Computed values

We ran r2SCAN+rVV10 on HF/a-HfO2 (coverage 0.8 nm⁻², clean starting surface) (simulation cell with a 1.20 nm² cross-section parallel to the surface) (remark: from a provisional projection; one patch of a glass that a learned potential made) and found that its mean ICOHP of the intact back bonds to Hf before the modification (surface O bonded to 1 H of the added atoms) is -6.79 eV and its mean ICOHP of the intact back bonds to Hf after the modification (surface O bonded to 1 H of the added atoms) is -4.22 eV.